Pt₂ZrY [Pmn2₁] was studied in DFT (r2SCAN), where its formation energy from the elements equals -1.26 eV per atom.